Computed values

Rh(EtCp)(CO)2 adsorbed on Rh(111) precovered with 7.6 O per nm², 1.57 nm² cell | rev-vdW-DF2 (remark: the layer rearranges into a higher form than its reference, and a lower one may exist; the layer has a lower arrangement that the search missed; the search may have missed a lower arrangement of the layer) | shortest Rh(adsorbate)–Rh(surface) bond length 2.62 Å | d_min(C–Rh), adsorbate C to surface Rh 1.96 Å | maximum C–C bond distance in the adsorbate 1.54 Å | r_max(Rh–C), adsorbate-internal bonds 2.28 Å | intramolecular C–O bond length of the adsorbed species 1.17 Å